DFT results

Within r2SCAN, the Va(N)× defect in monoclinic Ti4ScN5 (C2/m, monoclinic) (N-rich) is found to have a defect formation energy of 3.2 eV.
The Va(O)× defect in monoclinic V2Cu2CaO8 (P21/c, monoclinic) (O-rich) was studied in r²SCAN+U, where its defect formation energy equals 2.6 eV.
The Va(Cu)× defect in luzonite Cu3AsS4 (Cu-rich) was studied in r2SCAN, where its defect formation energy equals 0.6 eV.
Within r2SCAN, a neutral Mg vacancy in MgMoN2 (P63/mmc) (Mg-rich) is found to have a defect formation energy of 2.2 eV.
Within r2SCAN, the Va(N)× defect in rhombohedral Zr5La3N8 (R-3m, rhombohedral) (N-rich) is found to have a defect formation energy of 3.6 eV.
Within r²SCAN+rVV10, the Va(Zn)× defect in orthorhombic ZnBa2As2 (Ibam, orthorhombic) (Zn-rich) is found to have a defect formation energy of 1.6 eV.
The Va(Sc)× defect in rhombohedral ScYSe2 (R-3m, rhombohedral) (Sc-rich) was studied in r²SCAN+rVV10, where its defect formation energy equals 0.3 eV.
A neutral Mo vacancy in NbMo2O6 (P42nm) (Mo-rich) was studied in r²SCAN+U, where its defect formation energy equals 3.3 eV.